{"formula": "BaMnRhO6", "sg": "P312", "case": "at 300 K", "xc": "DFT (r2SCAN)", "v_median of heat carriers along the axis of smallest κ [km s⁻¹]": 1.9, "median relaxation time of heat-carrying phonons along the lowest-κ direction [ps]": 11}
{"formula": "BiSbTe3", "sg": "R3m", "case": "300 K", "xc": "r²SCAN+rVV10", "median v_g of heat-carrying phonons along the κ_max direction [km s⁻¹]": 1.0, "median lifetime of heat-carrying phonons along the direction of highest thermal conductivity [ps]": 14}
{"formula": "2H-MoSeS", "sg": "P63mc", "case": "600 K", "xc": "r²SCAN+rVV10", "median v_g of heat-carrying phonons along the κ_max direction [km s⁻¹]": 2.7, "median lifetime of heat-carrying phonons along the direction of highest thermal conductivity [ps]": 16}
{"formula": "GdKS2", "sg": "R-3m", "case": "600 K", "xc": "r²SCAN+rVV10", "median v_g of heat-carrying phonons along the κ_max direction [km s⁻¹]": 1.7, "median lifetime of heat-carrying phonons along the direction of highest thermal conductivity [ps]": 4.9}
{"formula": "V5Te4", "sg": "C2/m", "case": "300 K", "xc": "DFT (r2SCAN)", "v_median of heat carriers along the axis of smallest κ [km s⁻¹]": 1.5, "median relaxation time of heat-carrying phonons along the lowest-κ direction [ps]": 30}
{"formula": "Al3BC3", "sg": "P63cm", "case": "600 K", "xc": "DFT (r2SCAN)", "v_median of heat carriers along the axis of smallest κ [km s⁻¹]": 3.1, "median relaxation time of heat-carrying phonons along the lowest-κ direction [ps]": 6.1}
{"formula": "AuRbO2", "sg": "Cmcm", "case": "600 K", "xc": "DFT (r2SCAN)", "v_median of heat carriers along the axis of smallest κ [km s⁻¹]": 0.89, "median relaxation time of heat-carrying phonons along the lowest-κ direction [ps]": 6.8}
{"formula": "Al4Zr2C5", "sg": "R-3m", "case": "600 K", "xc": "DFT (r2SCAN)", "median v_g of heat-carrying phonons along the κ_max direction [km s⁻¹]": 2.8, "median lifetime of heat-carrying phonons along the direction of highest thermal conductivity [ps]": 3.3}
{"formula": "GaS", "sg": "R3m", "case": "600 K", "xc": "r²SCAN+rVV10", "median v_g of heat-carrying phonons along the κ_max direction [km s⁻¹]": 2.2, "median lifetime of heat-carrying phonons along the direction of highest thermal conductivity [ps]": 17}
{"formula": "HfAg2F6", "sg": "P-62m", "case": "300 K", "xc": "DFT (r2SCAN)", "median v_g of heat-carrying phonons along the κ_max direction [km s⁻¹]": 2.2, "median lifetime of heat-carrying phonons along the direction of highest thermal conductivity [ps]": 0.69}
{"formula": "W2CuYbO8", "sg": "P2/c", "case": "600 K", "xc": "DFT (r2SCAN)", "median v_g of heat-carrying phonons along the κ_max direction [km s⁻¹]": 1.6, "median lifetime of heat-carrying phonons along the direction of highest thermal conductivity [ps]": 1.3}
{"formula": "RbAuI4O12", "sg": "C2", "case": "600 K", "xc": "DFT (r2SCAN)", "v_median of heat carriers along the axis of smallest κ [km s⁻¹]": 1.0, "median relaxation time of heat-carrying phonons along the lowest-κ direction [ps]": 4.2}
{"formula": "Sr2Ni2ZrS5", "sg": "C2/m", "case": "at 300 K", "xc": "DFT (r2SCAN)", "median v_g of heat-carrying phonons along the κ_max direction [km s⁻¹]": 1.7, "median lifetime of heat-carrying phonons along the direction of highest thermal conductivity [ps]": 4.6}
{"formula": "BaSbAsO6", "sg": "P312", "case": "300 K", "xc": "DFT (r2SCAN)", "v_median of heat carriers along the axis of smallest κ [km s⁻¹]": 1.8, "median relaxation time of heat-carrying phonons along the lowest-κ direction [ps]": 15}
{"formula": "InS", "sg": "R-3m", "case": "300 K", "xc": "r²SCAN+rVV10", "median v_g of heat-carrying phonons along the κ_max direction [km s⁻¹]": 1.5, "median lifetime of heat-carrying phonons along the direction of highest thermal conductivity [ps]": 34}
{"formula": "Cs2P2S6", "sg": "Immm", "case": "300 K", "xc": "r²SCAN+rVV10", "median v_g of heat-carrying phonons along the κ_max direction [km s⁻¹]": 1.6, "median lifetime of heat-carrying phonons along the direction of highest thermal conductivity [ps]": 4.1}
{"formula": "MnGa2TeO8", "sg": "Cmmm", "case": "at 300 K", "xc": "r²SCAN+U", "median v_g of heat-carrying phonons along the κ_max direction [km s⁻¹]": 3.7, "median lifetime of heat-carrying phonons along the direction of highest thermal conductivity [ps]": 11}
{"formula": "CaMo2O4", "sg": "Pmmn", "case": "at 300 K", "xc": "r²SCAN+U", "median v_g of heat-carrying phonons along the κ_max direction [km s⁻¹]": 2.8, "median lifetime of heat-carrying phonons along the direction of highest thermal conductivity [ps]": 12}
{"formula": "Bi2GdO4Cl", "sg": "P4/mmm", "case": "300 K", "xc": "DFT (r2SCAN)", "median v_g of heat-carrying phonons along the κ_max direction [km s⁻¹]": 1.9, "median lifetime of heat-carrying phonons along the direction of highest thermal conductivity [ps]": 11}
{"formula": "Na2TiO3", "sg": "C2/c", "case": "at 600 K", "xc": "DFT (r2SCAN)", "v_median of heat carriers along the axis of smallest κ [km s⁻¹]": 2.5, "median relaxation time of heat-carrying phonons along the lowest-κ direction [ps]": 2.6}
{"formula": "BeTe", "sg": "R-3m", "case": "600 K", "xc": "r²SCAN+rVV10", "median v_g of heat-carrying phonons along the κ_max direction [km s⁻¹]": 2.0, "median lifetime of heat-carrying phonons along the direction of highest thermal conductivity [ps]": 12}
{"formula": "Y2BaO4", "sg": "Pnma", "case": "600 K", "xc": "DFT (r2SCAN)", "median v_g of heat-carrying phonons along the κ_max direction [km s⁻¹]": 2.1, "median lifetime of heat-carrying phonons along the direction of highest thermal conductivity [ps]": 2.4}
{"formula": "α-MoHg2O4", "case": "600 K", "xc": "r²SCAN+rVV10", "median v_g of heat-carrying phonons along the κ_max direction [km s⁻¹]": 2.0, "median lifetime of heat-carrying phonons along the direction of highest thermal conductivity [ps]": 5.8}
{"formula": "Ca2Sr2Sb2O", "sg": "I4/mmm", "case": "300 K", "xc": "r²SCAN+rVV10", "median v_g of heat-carrying phonons along the κ_max direction [km s⁻¹]": 2.1, "median lifetime of heat-carrying phonons along the direction of highest thermal conductivity [ps]": 10}